Computed values

## CuPZr4 [P4/mcc], (1 0 0) surface, Zr-terminated, with Zr and P beneath
r2SCAN meta-GGA results
work function Φ: 3.40 eV

## FeIn3O10Ti2 [P21], (1 0 0) surface, O-terminated, with O and 2 O beneath
r2SCAN+U results
perpendicular relaxation of the outermost oxygen atoms away from the slab's central plane: 0.20 Å

## wurtzite ZnO [P63mc], N on O's site next to N on O's site
PBE0 results
E_bind (positive if bound) for (N_{O}-N_{O})•• from N_{O}• + N_{O}•: 3.72 eV
E_bind (positive if bound) for (N_{O}-N_{O})′ from N_{O}′ + N_{O}×: 0.38 eV
E_bind (positive if bound) for (N_{O}-N_{O})′′ from N_{O}′ + N_{O}′: -0.47 eV

## CaGeMg3N4 [Cm], Mg monovacancy, site 2a at 0.79 0 0.15, in equilibrium with the phases into which the crystal would decompose
r2SCAN with HSE06 band edges results
formation energy ΔEf with the Fermi level at the center of the bandgap: 4.04 eV

## walstromite (BaCa2O9Si3), La-on-Ca substitution, site 2i at 0.27 0.22 0.49, in the growth that favours it most
r2SCAN with HSE06 band edges results
remark: further charges may be stable
formation energy at the VBM for charge state +1: -4.01 eV
formation energy at the VBM for charge state -1: 7.59 eV

## Al4GeS4 [Pa-3], neutral Ge monovacancy, Ge-rich
r2SCAN meta-GGA results
unrelaxed defect formation energy: 4.93 eV

## Sb1.25Y0.75S3 [Pnma], random-alloy phase
HSE06 hybrid DFT results
computed energy gap including spin-orbit interaction: 2.19 eV

## vacancy-ordered double perovskite Cl6Cs2Sn, (3 3 1) surface, terminated by 2 Cl, with CsCl beneath, from the bulk band edges
r2SCAN+rVV10 results
conduction band minimum below the vacuum level: 4.49 eV